Calculated properties

When Hf6Ni8Be15 [Fm-3m] is calculated with PBEsol, the theoretical density is 8.67 g/cm³, the energy relative to competing phases is -11 meV atom⁻¹ and the DOS at EF is 0.59 per eV per atom.
When Ti4P3 [I-43d] is calculated with r²SCAN, the theoretical density is 4.64 g/cm³, the energy relative to competing phases is 39 meV atom⁻¹, the cohesion energy is 5.37 eV per atom and the DOS at EF is 0.62 per eV per atom. Measurements on Ti4P3 (I-43d) find a density of 4.615 g/cm³ (X-ray).
We ran r²SCAN on Co2Ir [P63/mmc] and found that its theoretical density is 13.99 g/cm³, its energy relative to competing phases is 41 meV atom⁻¹, its cohesion energy is 5.48 eV per atom and its DOS at EF is 0.79 per eV per atom.
When Cu2Hg3S4 [Pbcn] is calculated with r2SCAN+rVV10, the theoretical density is 7.25 g/cm³, the energy relative to competing phases is 135 meV atom⁻¹ and the cohesion energy is 2.64 eV per atom.
We ran r2SCAN+rVV10 on TaTe5 [Cmcm] and found that its theoretical density is 7.20 g/cm³, its energy relative to competing phases is 67 meV atom⁻¹, its cohesion energy is 3.66 eV per atom and its DOS at EF is 0.48 per eV per atom.
We ran r²SCAN on Sr4Co3O10 [P21/c] and found that its theoretical density is 5.48 g/cm³, its energy relative to competing phases is -2 meV atom⁻¹ and its cohesion energy is 5.08 eV per atom.
When CuAuSn [P63/mmc] is calculated with r²SCAN, the theoretical density is 11.71 g/cm³, the energy relative to competing phases is 257 meV atom⁻¹, the cohesion energy is 3.36 eV per atom and the DOS at EF is 0.35 per eV per atom.
When Hf3TaN2 [P21/m] is calculated with r²SCAN, the theoretical density is 14.01 g/cm³, the energy relative to competing phases is 71 meV atom⁻¹, the cohesion energy is 7.37 eV per atom and the DOS at EF is 0.42 per eV per atom.